Simulation summary

HSE06 predicts that CdAg2GeTe4 [I-42m] has a ΔEf of -0.27 eV per atom.

PET-MAD-S 1.6 (machine-learned potential) gives Sr2SiN2F2 [P-3m1] a ΔEf of -2.20 eV per atom.

RPA@r2SCAN predicts that ordered TaW0.5Mo0.5 [Fm-3m] has a ΔEf of -0.14 eV per atom.

HSE06 gives NbTa2VC4 [Cmmm] a ΔEf of -0.65 eV per atom.

AM05 gives Ir6RuZr [P4/mmm] a ΔEf of -0.32 eV per atom.

LDA predicts that RbCs2Br3 [P-3m1] has a ΔEf of -2.21 eV per atom.

r2SCAN+D3(BJ) predicts that ScTeBr [C2/m] has a ΔEf of -1.64 eV per atom.

LDA predicts that AuKCsP [Ama2] has a ΔEf of -0.50 eV per atom.

MACE-MPA-0 (machine-learned potential) predicts that PtZnAg2 [P4mm] has a ΔEf of -0.19 eV per atom.

MACE-MPA-0 (machine-learned potential) gives Fe2Ag2TeS3 [C2] (remark: not the ground state) a ΔEf of -0.11 eV per atom.

SevenNet-0+D3(BJ) (machine-learned potential) gives calcium gallate [P21] a ΔEf of -2.32 eV per atom.

PBEsol predicts that Mg5InAl [P4/mmm] has a ΔEf of 0.04 eV per atom.

r²SCAN gives Cs2FCl [R-3m] a ΔEf of -2.53 eV per atom.

SevenNet-0 (machine-learned potential) gives zinc diarsenide [I4122] a ΔEf of -0.09 eV per atom. In the lab, ZnAs2 (P21/c) shows a formation enthalpy of -7.6 kcal/mol (298 K).

r2SCAN+rVV10 predicts that SnMgGe2O6 [R3] has a ΔEf of -1.91 eV per atom.

HSE06 gives Pt2LaSi [R-3m] (remark: doubtful: it includes the strain energy of another functional's geometry) a ΔEf of -1.16 eV per atom.